Computed values

| Crystal | System | Functional | Si-N Wiberg bond order (bond to the leaving group) | Intrinsic atomic orbital charge on the central Si [e] | Intrinsic atomic orbital charge on the leaving N [e] | Si-O Wiberg bond order (new bond) |
|---|---|---|---|---|---|---|
| sixth intermediate in the aqueous cleavage of the Si-N bond of Si(NHSiH3)2F-NHSiH3 (a cluster model of silicon nitride) by water (helped by H3PO4) | 3 further explicit waters, etchant at 1 mol/L, associative path; at this point: adduct | ωB97M-V/SMD//B3LYP-D4 | 0.47 | 1.80 | -0.94 | 0.71 |